First-principles data

| Formula | Symmetry | Method | ΔE(VB1–VB2) [eV] |
|---|---|---|---|
| BaCdGeS4 | Fdd2 | r2SCAN+rVV10 | 0.00 |
| thallium gallium chloride TlGa3Cl8 | No. 12 | r2SCAN+rVV10 | 0.44 |
| lithium gallium oxide Li5GaO4 | No. 59 | r²SCAN | 0.01 |
| Bi4CoAl7O18 | P2 | r2SCAN+U | 0.02 |
| sodium nickel rhodium sulfide Na2NiRh2S6 | No. 12 | r²SCAN | 0.07 |
| Na3BaSr2Bi3 | Amm2 | r2SCAN+rVV10 | 0.03 |
| C4H4FN3O | P21/c | r2SCAN+rVV10 | 0.00 |
| Al2Si2O7 | No. 15 | r²SCAN | 0.00 |
| Sn2IF3 | No. 63 | r²SCAN | 0.23 |
| C9H20Br5N | No. 82 | r2SCAN+rVV10 | 0.00 |
| KYC8O8 | No. 124 | r²SCAN | 0.00 |
| cesium magnesium tin chloride Cs3MgSn2Cl9 | No. 164 | r2SCAN+rVV10 | 1.46 |
| Rb2RuO2F4 | No. 12 | r²SCAN | 1.51 |
| CsGeSbTe3 | P21/m | r2SCAN+rVV10 | 0.27 |
| cesium rubidium potassium fluoride CsRb2K3F6 | No. 12 | r²SCAN | 0.00 |
| La3Ga5ZrO14 | P321 | r²SCAN | 0.00 |